DFT results

| formula | system | theory | result |
|---|---|---|---|
| an isolated pair of neutral Ne and Si atoms | lowest electronic state found | scalar-relativistic r2SCAN | HOMO eigenvalue at an interatomic distance of 1.4 Å -4.18 eV; HOMO eigenvalue at an interatomic distance of 1.5 Å -4.26 eV; HOMO eigenvalue at an interatomic distance of 1.6 Å -4.33 eV; HOMO eigenvalue at an interatomic distance of 1.8 Å -4.46 eV; HOMO eigenvalue at an interatomic distance of 2 Å -4.58 eV; HOMO eigenvalue at an interatomic distance of 2.2 Å -4.67 eV |
| isolated K⁰–Cd⁰ atom pair | lowest electronic state found | scalar-relativistic r2SCAN | HOMO eigenvalue at an interatomic distance of 0.25 Å -3.48 eV; HOMO eigenvalue at an interatomic distance of 0.3 Å -3.54 eV; HOMO eigenvalue at an interatomic distance of 0.35 Å -5.09 eV; HOMO eigenvalue at an interatomic distance of 0.4 Å -3.07 eV; HOMO eigenvalue at an interatomic distance of 0.45 Å -1.00 eV; HOMO eigenvalue at an interatomic distance of 0.5 Å -2.35 eV |
| isolated Cs⁰–W⁰ atom pair | lowest electronic state found | scalar-relativistic r2SCAN | HOMO eigenvalue at an interatomic distance of 1.5 Å -3.62 eV; HOMO eigenvalue at an interatomic distance of 1.6 Å -3.13 eV; HOMO eigenvalue at an interatomic distance of 1.8 Å -3.02 eV; HOMO eigenvalue at an interatomic distance of 2 Å -3.17 eV; HOMO eigenvalue at an interatomic distance of 2.2 Å -3.51 eV; HOMO eigenvalue at an interatomic distance of 2.4 Å -3.22 eV |
| isolated Fe⁰–I⁰ atom pair | lowest electronic state found | scalar-relativistic r2SCAN | HOMO eigenvalue at an interatomic distance of 1.3 Å -5.10 eV; HOMO eigenvalue at an interatomic distance of 1.4 Å -5.34 eV; HOMO eigenvalue at an interatomic distance of 1.5 Å -4.85 eV; HOMO eigenvalue at an interatomic distance of 1.6 Å -4.56 eV; HOMO eigenvalue at an interatomic distance of 1.8 Å -4.28 eV; HOMO eigenvalue at an interatomic distance of 2 Å -4.21 eV |
| an isolated pair of neutral Al and Sn atoms | lowest electronic state found | scalar-relativistic r2SCAN | HOMO eigenvalue at an interatomic distance of 0.2 Å -3.72 eV; HOMO eigenvalue at an interatomic distance of 0.25 Å -4.01 eV; HOMO eigenvalue at an interatomic distance of 0.3 Å -5.38 eV; HOMO eigenvalue at an interatomic distance of 0.35 Å -3.51 eV; HOMO eigenvalue at an interatomic distance of 0.45 Å -1.59 eV; HOMO eigenvalue at an interatomic distance of 0.5 Å -1.80 eV |
| isolated H⁰–Cu⁰ atom pair | lowest electronic state found | scalar-relativistic r2SCAN | HOMO eigenvalue at an interatomic distance of 1.2 Å -5.69 eV |
| isolated Ar⁰–La⁰ atom pair | lowest electronic state found | scalar-relativistic r2SCAN | HOMO eigenvalue at an interatomic distance of 2 Å -2.83 eV; HOMO eigenvalue at an interatomic distance of 2.2 Å -2.52 eV; HOMO eigenvalue at an interatomic distance of 2.4 Å -2.68 eV; HOMO eigenvalue at an interatomic distance of 2.6 Å -2.82 eV; HOMO eigenvalue at an interatomic distance of 2.8 Å -2.95 eV; HOMO eigenvalue at an interatomic distance of 3 Å -2.67 eV |
| isolated Si⁰–Hf⁰ atom pair | lowest electronic state found | scalar-relativistic r2SCAN | HOMO eigenvalue at an interatomic distance of 0.25 Å -4.81 eV; HOMO eigenvalue at an interatomic distance of 0.3 Å -5.28 eV; HOMO eigenvalue at an interatomic distance of 0.35 Å -5.10 eV; HOMO eigenvalue at an interatomic distance of 0.4 Å -4.57 eV; HOMO eigenvalue at an interatomic distance of 0.45 Å -4.02 eV; HOMO eigenvalue at an interatomic distance of 0.5 Å -4.02 eV |
| isolated Ga⁰–Kr⁰ atom pair | lowest electronic state found | scalar-relativistic r2SCAN | HOMO eigenvalue at an interatomic distance of 2 Å -2.65 eV; HOMO eigenvalue at an interatomic distance of 2.2 Å -2.73 eV; HOMO eigenvalue at an interatomic distance of 2.4 Å -2.82 eV; HOMO eigenvalue at an interatomic distance of 2.6 Å -2.90 eV; HOMO eigenvalue at an interatomic distance of 2.8 Å -2.97 eV; HOMO eigenvalue at an interatomic distance of 3 Å -3.03 eV |
| isolated C⁰–Hg⁰ atom pair | lowest electronic state found | scalar-relativistic r2SCAN | HOMO eigenvalue at an interatomic distance of 1.8 Å -5.75 eV; HOMO eigenvalue at an interatomic distance of 2 Å -5.73 eV |
| isolated Ir⁰–Au⁰ atom pair | lowest electronic state found | scalar-relativistic r2SCAN | HOMO eigenvalue at an interatomic distance of 1 Å -5.38 eV; HOMO eigenvalue at an interatomic distance of 1.1 Å -5.59 eV; HOMO eigenvalue at an interatomic distance of 1.2 Å -5.53 eV; HOMO eigenvalue at an interatomic distance of 1.3 Å -4.73 eV; HOMO eigenvalue at an interatomic distance of 1.4 Å -4.70 eV; HOMO eigenvalue at an interatomic distance of 1.5 Å -4.67 eV |
| isolated Ne⁰–Re⁰ atom pair | lowest electronic state found | scalar-relativistic r2SCAN | HOMO eigenvalue at an interatomic distance of 0.25 Å -4.70 eV; HOMO eigenvalue at an interatomic distance of 0.3 Å -5.36 eV; HOMO eigenvalue at an interatomic distance of 0.35 Å -5.14 eV; HOMO eigenvalue at an interatomic distance of 0.4 Å -5.11 eV; HOMO eigenvalue at an interatomic distance of 0.45 Å -5.01 eV; HOMO eigenvalue at an interatomic distance of 0.5 Å -4.84 eV |
| isolated N⁰–Ag⁰ atom pair | lowest electronic state found | scalar-relativistic r2SCAN | HOMO eigenvalue at an interatomic distance of 0.45 Å -4.88 eV; HOMO eigenvalue at an interatomic distance of 0.5 Å -5.00 eV; HOMO eigenvalue at an interatomic distance of 0.6 Å -5.46 eV; HOMO eigenvalue at an interatomic distance of 0.7 Å -5.35 eV; HOMO eigenvalue at an interatomic distance of 0.8 Å -5.36 eV; HOMO eigenvalue at an interatomic distance of 0.9 Å -5.47 eV |
| isolated Ca⁰–Nb⁰ atom pair | lowest electronic state found | scalar-relativistic r2SCAN | HOMO eigenvalue at an interatomic distance of 0.25 Å -4.88 eV; HOMO eigenvalue at an interatomic distance of 0.3 Å -5.52 eV; HOMO eigenvalue at an interatomic distance of 0.35 Å -3.81 eV; HOMO eigenvalue at an interatomic distance of 0.4 Å -4.43 eV; HOMO eigenvalue at an interatomic distance of 0.45 Å -4.21 eV; HOMO eigenvalue at an interatomic distance of 0.5 Å -4.28 eV |
| an isolated pair of neutral Co and Tl atoms | lowest electronic state found | scalar-relativistic r2SCAN | HOMO eigenvalue at an interatomic distance of 1.4 Å -4.18 eV; HOMO eigenvalue at an interatomic distance of 1.5 Å -3.56 eV; HOMO eigenvalue at an interatomic distance of 1.6 Å -4.16 eV; HOMO eigenvalue at an interatomic distance of 1.8 Å -4.08 eV; HOMO eigenvalue at an interatomic distance of 2 Å -4.19 eV; HOMO eigenvalue at an interatomic distance of 2.2 Å -4.25 eV |
| isolated Ca⁰–As⁰ atom pair | lowest electronic state found | scalar-relativistic r2SCAN | HOMO eigenvalue at an interatomic distance of 0.2 Å -4.52 eV; HOMO eigenvalue at an interatomic distance of 0.25 Å -5.24 eV; HOMO eigenvalue at an interatomic distance of 0.3 Å -4.93 eV; HOMO eigenvalue at an interatomic distance of 0.35 Å -4.68 eV; HOMO eigenvalue at an interatomic distance of 0.4 Å -4.95 eV; HOMO eigenvalue at an interatomic distance of 0.45 Å -4.38 eV |
| isolated Mn⁰–Rb⁰ atom pair | lowest electronic state found | scalar-relativistic r2SCAN | HOMO eigenvalue at an interatomic distance of 1.2 Å -3.72 eV; HOMO eigenvalue at an interatomic distance of 1.3 Å -3.32 eV; HOMO eigenvalue at an interatomic distance of 1.4 Å -3.65 eV; HOMO eigenvalue at an interatomic distance of 1.5 Å -3.08 eV; HOMO eigenvalue at an interatomic distance of 1.6 Å -2.93 eV; HOMO eigenvalue at an interatomic distance of 1.8 Å -3.03 eV |
| isolated Ne⁰–Na⁰ atom pair | lowest electronic state found | scalar-relativistic r2SCAN | HOMO eigenvalue at an interatomic distance of 1.4 Å -2.81 eV; HOMO eigenvalue at an interatomic distance of 1.5 Å -2.80 eV; HOMO eigenvalue at an interatomic distance of 1.6 Å -2.80 eV; HOMO eigenvalue at an interatomic distance of 1.8 Å -2.82 eV; HOMO eigenvalue at an interatomic distance of 2 Å -2.85 eV; HOMO eigenvalue at an interatomic distance of 2.2 Å -2.88 eV |
| isolated Br⁰–Nb⁰ atom pair | lowest electronic state found | scalar-relativistic r2SCAN | HOMO eigenvalue at an interatomic distance of 0.3 Å -3.81 eV; HOMO eigenvalue at an interatomic distance of 0.35 Å -5.89 eV; HOMO eigenvalue at an interatomic distance of 0.4 Å -5.66 eV; HOMO eigenvalue at an interatomic distance of 0.45 Å -5.16 eV; HOMO eigenvalue at an interatomic distance of 0.5 Å -3.94 eV; HOMO eigenvalue at an interatomic distance of 0.6 Å -3.72 eV |
| isolated Li⁰–In⁰ atom pair | lowest electronic state found | scalar-relativistic r2SCAN | HOMO eigenvalue at an interatomic distance of 2.4 Å -3.12 eV |
| isolated F⁰–Zr⁰ atom pair | lowest electronic state found | scalar-relativistic r2SCAN | HOMO eigenvalue at an interatomic distance of 0.45 Å -4.70 eV; HOMO eigenvalue at an interatomic distance of 0.5 Å -4.43 eV; HOMO eigenvalue at an interatomic distance of 0.6 Å -3.24 eV; HOMO eigenvalue at an interatomic distance of 0.7 Å -2.86 eV; HOMO eigenvalue at an interatomic distance of 0.8 Å -2.97 eV; HOMO eigenvalue at an interatomic distance of 0.9 Å -3.07 eV |
| an isolated pair of neutral Be and Pt atoms | lowest electronic state found | scalar-relativistic r2SCAN | HOMO eigenvalue at an interatomic distance of 1.6 Å -5.28 eV |
| isolated Ca⁰–Ag⁰ atom pair | lowest electronic state found | scalar-relativistic r2SCAN | HOMO eigenvalue at an interatomic distance of 2 Å -3.19 eV; HOMO eigenvalue at an interatomic distance of 2.2 Å -3.27 eV; HOMO eigenvalue at an interatomic distance of 2.4 Å -3.36 eV |
| isolated Rb⁰–Mo⁰ atom pair | lowest electronic state found | scalar-relativistic r2SCAN | HOMO eigenvalue at an interatomic distance of 2.4 Å -2.97 eV; HOMO eigenvalue at an interatomic distance of 2.6 Å -2.90 eV; HOMO eigenvalue at an interatomic distance of 2.8 Å -2.86 eV; HOMO eigenvalue at an interatomic distance of 3 Å -2.83 eV |